Simulation summary

1. CSi₃ [No. 160]: DFT (PBE) density 2.696 g/cm³, mean distance to the nearest neighbour 2.031 Å, lattice constant a 3.405 Å, lattice constant c 17.72 Å, mean distance from the C site to its 4 nearest neighbours 2.011 Å
2. Ga₂S₂Te [No. 109], +3.6% biaxial strain in the (001) plane, other dimensions held: r2SCAN+D3(BJ) computed band gap 2.45 eV
3. Ge₃SiSn₂ [No. 156]: r2SCAN+rVV10 volume 26.1 Å³ per atom
4. CuMg [Pm-3m]: PBEsol+SOC density of states within about 0.2 eV of the Fermi level 0.298 states/eV per atom, mean Fermi velocity 11.61 10⁵ m/s
5. Cd₄S₃Se [No. 156]: PBE+D3 mean electron effective mass 0.11 electron masses
6. HfNi₂Sn₂Zr [No. 160], +2% uniaxial strain along [0001], other dimensions held: DFT (PBE) hole mass (harmonic mean over directions) 0.585 m_e, energy relative to the unstrained cell 5.227 meV/atom, uniaxial stress, positive in tension 4.168 GPa
7. CoNiPt₂ [No. 47], -1.5% biaxial strain in the (100) plane: DFT (PBEsol) net magnetic moment 0.79 μB per atom
8. SrPt2 [Fd-3m]: DFT (r2SCAN) density of states within about 0.2 eV of the Fermi level 0.633 states/eV per atom
9. AgCrS2 [R3m], -4.5% biaxial strain in the (0001) plane: revPBE computed band gap 0.20 eV
10. AsGaInN [No. 156], +0.8% biaxial strain in the (0001) plane: DFT (PBEsol) strain normal to the (0001) plane -0.624 %
11. Fe₂Pt₃ [No. 166], -1.5% biaxial strain in the (0001) plane, other dimensions held: SevenNet-0 (machine-learned potential) energy relative to the unstrained cell 21.69 meV/atom, mean in-plane stress, positive in tension -18.11 GPa
12. TaP (tantalum monophosphide) [No. 187], on the lattice of MoP: DFT (PBEsol) elastic constant C13 272.4 GPa, elastic constant C33 601.1 GPa, elastic constant C44 291.2 GPa